Simulation summary

Compound	Symmetry	Theory	Result	experimental value
Zn$_{3}$Hg$_{5}$S$_{8}$ (zinc mercury sulfide)	Pm, monoclinic	hybrid DFT (HSE06)	density 6.404 g/cm³; mean distance to the nearest neighbour 2.435 Å; lattice constant a 7.049 Å; lattice constant b 4.034 Å; lattice constant c 13.49 Å; β of the conventional cell 100.4 °	-
SrCu2GeSe4	I-42m	DFT (PBEsol)	density 5.467 g/cm³; mean distance to the nearest neighbour 2.484 Å; lattice constant a 6.574 Å; lattice constant c 8.477 Å; mean distance from the Se site to its 3 nearest neighbours 2.434 Å	SrCu2GeSe4 (orthorhombic, Ama2): density = 5.279 g/cm³ (single crystal, from X-ray cell)
MgInH$_{5}$ (magnesium indium hydride)	Immm, orthorhombic	hybrid DFT (HSE06)	density 2.814 g/cm³; mean distance to the nearest neighbour 1.817 Å; lattice constant a 3.497 Å; lattice constant b 6.386 Å; lattice constant c 7.619 Å; mean distance from the H site to its first shell of neighbours 1.966 Å	-
C$_{10}$H$_{10}$I$_{4}$N$_{2}$Zn	P2$_{1}$/c, monoclinic	r²SCAN+D3(BJ)	density 2.843 g/cm³; mean distance to the nearest neighbour 1.375 Å; lattice constant a 8.005 Å; lattice constant b 21.91 Å; lattice constant c 10.20 Å; β of the conventional cell 107.3 °	-